Simulation summary

rhombohedral Cs3TlF4 (space group R3m), (0001) plane strained biaxially by -2% by DFT-HSE06 => theoretical min. direct gap 5.758 eV, ΔE vs. the undeformed cell 2.166 meV/atom, mean biaxial stress (tension positive) -0.644 GPa
orthorhombic ordered Hf0.5Ti0.5GeO4 (space group Cmm2) by mBEEF => theoretical min. direct gap 2.379 eV